First-principles data

LaRu2Ga2B in P4/mmm by r2SCAN meta-GGA => density of states within about 0.4 eV of the Fermi level 0.316 states/eV per atom
KInS in Cmcm, (001) slab, 6.0 Å thick film by r2SCAN+rVV10 => ionization potential 4.0 eV